Hg4ZnS5 in I-4m2, tetragonal
functional: SOGGA
remark: doubtful: it includes the strain energy of another functional's geometry
formation energy from the elements: -0.27 eV atom⁻¹

PtNiCu3 in Imm2, orthorhombic
functional: DFT (LDA)
remark: doubtful: it includes the strain energy of another functional's geometry
formation energy from the elements: -0.02 eV atom⁻¹

Au2Ag8In in C2/m, monoclinic
functional: DFT-PBEsol
formation energy from the elements: -0.05 eV atom⁻¹

Au2AgAl in P4/mmm
functional: SOGGA
remark: doubtful: it includes the strain energy of another functional's geometry
formation energy from the elements: -0.25 eV atom⁻¹

K2TeI4 in I4/mmm, tetragonal
functional: SCAN
remark: doubtful: it includes the strain energy of another functional's geometry
formation energy from the elements: -1.15 eV atom⁻¹

CsAgCl2 in P4/nmm
functional: WC
remark: doubtful: it includes the strain energy of another functional's geometry
formation energy from the elements: -1.24 eV atom⁻¹

Cu2GeS3 in Fdd2
functional: PET-MAD-S 1.6 (machine-learned potential)
formation energy from the elements: -0.43 eV atom⁻¹
observed: Cu2GeS3 (Cc): formation enthalpy = -213.7 kJ/mol (298 K, EMF)

MnCo3 in I4/mmm, tetragonal
functional: MACE-MPA-0 (machine-learned potential)
formation energy from the elements: 0.03 eV atom⁻¹